{"compound": "perovskite BaTiO₃ with 1 Ba replaced by Ca and 1 Ti by Zr in a supercell of 8 formula units", "system": "one quasi-random cell, stress-free", "method": "LDA", "remark": "not checked against measurements", "relative energy ΔE referenced to 0.875 perovskite BaTiO₃ and 0.125 perovskite CaZrO₃ [meV per formula unit]": 70.3}